{"formula": "non-crystalline gallium germanium tungsten oxide (Ga0.52Ge0.28W0.2O1.94)", "xc": "r²SCAN+rVV10", "remark": "a learned potential made the glass; the cells have voids; this method failed its lab check; its conductivities tend to be low", "Allen-Feldman thermal conductivity (100 K) [W/(m K)]": 0.338, "Allen-Feldman thermal conductivity (150 K) [W/(m K)]": 0.432, "Allen-Feldman thermal conductivity (200 K) [W/(m K)]": 0.492, "Allen-Feldman thermal conductivity (250 K) [W/(m K)]": 0.534, "Allen-Feldman thermal conductivity (400 K) [W/(m K)]": 0.604, "Allen-Feldman thermal conductivity (500 K) [W/(m K)]": 0.628}